Calculations on Rh3SnB (R-3m) with r2SCAN yield a L* (CIELAB colour) of 82, a CIELAB a* (+ red, − green) of 2, a yellowness (b*) of -2 and a chroma (C*ab) of 3.
With r2SCAN, we obtain for monoclinic TaPdPt₄ (C2/m, #12) a L* (CIELAB colour) of 81, a CIELAB a* (+ red, − green) of 2, a yellowness (b*) of -1 and a chroma (C*ab) of 2.
Calculations on La4SbPSe2 (P2/m) with r²SCAN+rVV10 yield a L* (CIELAB colour) of 59, a CIELAB a* (+ red, − green) of -6, a yellowness (b*) of -2 and a chroma (C*ab) of 6.
With r2SCAN, we obtain for hexagonal Zr₂Co₃Al (P6₃/mmc, #194) a L* (CIELAB colour) of 82, a CIELAB a* (+ red, − green) of -1, a yellowness (b*) of 1 and a chroma (C*ab) of 1.
Calculations on orthorhombic Pd₅Pt₆Bi (Immm, #71) with r2SCAN yield a L* (CIELAB colour) of 86, a CIELAB a* (+ red, − green) of 0.00, a yellowness (b*) of 4 and a chroma (C*ab) of 4.
With r2SCAN, we obtain for orthorhombic ScMgGaSn (Pmmm, #47) a L* (CIELAB colour) of 84, a CIELAB a* (+ red, − green) of -2, a yellowness (b*) of 5 and a chroma (C*ab) of 5.
Calculations on Ca2NiGa7 (P-4m2) with r2SCAN yield a L* (CIELAB colour) of 82, a CIELAB a* (+ red, − green) of -2, a yellowness (b*) of 1 and a chroma (C*ab) of 2.
Calculations on hexagonal Zr₃NiIr₂Ga₃ (P-62m, #189) with r2SCAN yield a L* (CIELAB colour) of 76, a CIELAB a* (+ red, − green) of 3, a yellowness (b*) of -2 and a chroma (C*ab) of 3.
Calculations on rhombohedral Sr₃Mg₂In₇ (R-3m, #166) with r2SCAN yield a L* (CIELAB colour) of 84, a CIELAB a* (+ red, − green) of 0.00, a yellowness (b*) of -3 and a chroma (C*ab) of 3.
With r2SCAN, we obtain for monoclinic MgAu₄Al (C2/m, #12) a L* (CIELAB colour) of 84, a CIELAB a* (+ red, − green) of 5, a yellowness (b*) of 7 and a chroma (C*ab) of 8.
With r2SCAN, we obtain for tetragonal La₂HfPd₉ (P4/mmm, #123) a L* (CIELAB colour) of 80, a CIELAB a* (+ red, − green) of -3, a yellowness (b*) of 2 and a chroma (C*ab) of 4.
With r2SCAN, we obtain for tetragonal La₅Ir₂Ge (I4/mcm, #140) a L* (CIELAB colour) of 78, a CIELAB a* (+ red, − green) of -1, a yellowness (b*) of 1 and a chroma (C*ab) of 1.
With r2SCAN, we obtain for trigonal Ti₃NbGa₂C₂ (P3m1, #156) a L* (CIELAB colour) of 76, a CIELAB a* (+ red, − green) of 0.00, a yellowness (b*) of -1 and a chroma (C*ab) of 1.
With r2SCAN, we obtain for ScCoC2 (P4/nmm) a L* (CIELAB colour) of 75, a CIELAB a* (+ red, − green) of 2, a yellowness (b*) of 6 and a chroma (C*ab) of 6.
With r2SCAN, we obtain for monoclinic Mg₂ZrNb₃N₆ (C2/m, #12) a L* (CIELAB colour) of 73, a CIELAB a* (+ red, − green) of 5, a yellowness (b*) of 10 and a chroma (C*ab) of 11.
Calculations on CaTaIr2Al (I-4m2) with r2SCAN yield a L* (CIELAB colour) of 72, a CIELAB a* (+ red, − green) of 2, a yellowness (b*) of -3 and a chroma (C*ab) of 4.
With r2SCAN, we obtain for BaFe2As2 (I4/mmm) a L* (CIELAB colour) of 72, a CIELAB a* (+ red, − green) of -1, a yellowness (b*) of 4 and a chroma (C*ab) of 4.
With r2SCAN, we obtain for LaAg2Zn9 (R-3m) a L* (CIELAB colour) of 86, a CIELAB a* (+ red, − green) of -2, a yellowness (b*) of 1 and a chroma (C*ab) of 2.
With r2SCAN, we obtain for orthorhombic Sr₃Ag₂Ga₉ (Immm, #71) a L* (CIELAB colour) of 83, a CIELAB a* (+ red, − green) of -1, a yellowness (b*) of -1 and a chroma (C*ab) of 1.
Calculations on Pd8InBi2 (Immm) with r2SCAN yield a L* (CIELAB colour) of 82, a CIELAB a* (+ red, − green) of -1, a yellowness (b*) of 6 and a chroma (C*ab) of 6.
With r2SCAN, we obtain for tetragonal LaPt₂Ga₂ (P4/nmm, #129) a L* (CIELAB colour) of 77, a CIELAB a* (+ red, − green) of 4, a yellowness (b*) of 5 and a chroma (C*ab) of 7.
With r2SCAN, we obtain for orthorhombic HfPd₂Ga₂ (Pmmn, #59) a L* (CIELAB colour) of 78, a CIELAB a* (+ red, − green) of -2, a yellowness (b*) of 8 and a chroma (C*ab) of 8.
With r2SCAN, we obtain for monoclinic Ca₃MgAg (P2₁/m, #11) a L* (CIELAB colour) of 89, a CIELAB a* (+ red, − green) of 0.00, a yellowness (b*) of 6 and a chroma (C*ab) of 6.
With r2SCAN, we obtain for rhombohedral Zr₂CuZn₁₆ (R3m, #160) a L* (CIELAB colour) of 77, a CIELAB a* (+ red, − green) of 2, a yellowness (b*) of 0.00 and a chroma (C*ab) of 2.